InAlPSb [Cc], (010) surface, 4.2 Å film by HSE06 -> theoretical minimum direct band gap 2.362 eV